Calculated properties

UCoP$_2$ (P4/nmm), uniaxial [001] strain of +3%
functional: LDA+SOC
total magnetic moment per atom: 0.29 μ_B/atom

CdTiPt6 (P4/mmm)
functional: r2SCAN
volume: 15.6 Å³ per atom

HgAsP (I2$_1$2$_1$2$_1$)
functional: r2SCAN+rVV10
calculated E$_{gap}$: 0.00 eV

HfSiC$_2$ (P6$_3$mc)
functional: PBEsol
volume: 13.0 Å³ per atom

Al$_4$Si$_2$SeS (Aem2)
functional: HSE06
calculated E$_{gap}$: 0.84 eV

Mg$_2$PbZnTe$_4$ (Pm)
functional: HSE06
volume: 34.2 Å³ per atom

Ti3HfC3 (Cmcm)
functional: HISS
volume: 11.9 Å³ per atom

Fe$_7$Re$_6$ (R$\bar{3}$m)
functional: HSE12
DOS near E$_F$ (about ±0.4 eV): 0.435 states/eV per atom
spin polarization near the Fermi level: -21.71 %
maximum local spin moment: 3.136 μ_B

Cu$_2$Ag$_6$In (Immm)
functional: LDA
DOS near E$_F$ (about ±0.2 eV): 0.281 states/eV per atom

Mg$_4$Pd$_3$Cu (R$\bar{3}$m)
functional: r2SCAN
formation energy: -0.55 eV/atom

In$_2$Al$_2$STe$_3$ (P3m1), -1% (0001) biaxial strain
functional: r2SCAN+D3(BJ)
calculated E$_g$^dir: 0.975 eV

HfTiO$_4$ (P$\bar{4}$m2)
functional: PBE0
calculated E$_{gap}$: 4.66 eV
observed: HfTiO4 (orthorhombic, Pbcn): optical gap 3.42 eV (film, annealed, indirect allowed transition, XPS Hf:Ti 0.38:0.62, optical absorption)

L10 CoPt (P4/mmm), strained +1.12% in shear between [100] and [001]
functional: PBEsol+DMFT
largest long-lived d-shell local moment in the paramagnetic state: 1.412 μ_B
highest instantaneous on-site magnetic moment of the d electrons: 1.849 μ_B
mass enhancement m*/m: 3.284

Yb$_3$Ag$_2$HgGe$_3$ (Cm)
functional: HSE06
remark: doubtful: it includes the strain energy of another functional's geometry
formation energy: -0.43 eV/atom

MoPt$_3$ (Pm$\bar{3}$m)
functional: PBEsol
DOS near E$_F$ (about ±0.2 eV): 1.129 states/eV per atom
average Fermi velocity: 3.011 10⁵ m/s
spin polarization near the Fermi level: 14.73 %
maximum local spin moment: 1.219 μ_B

Np2Rh2Sn (P4/mbm)
functional: r2SCAN
DOS near E$_F$ (about ±0.2 eV): 0.905 states/eV per atom
spin polarization near the Fermi level: 49.49 %
maximum local spin moment: 3.321 μ_B